r2SCAN meta-GGA gives MgAg2GeSe4 (I-42m) a formation enthalpy of -0.5 eV per atom.